## BaSrMnTeO6 (space group F-43m)
BEEF-vdW results
remark: not the ground state; doubtful: the cell and its end members may not have kept one structure
energy of mixing from Ba2MnTeO6 and Sr2MnTeO6 in the Fm-3m structure: 4.851 meV/atom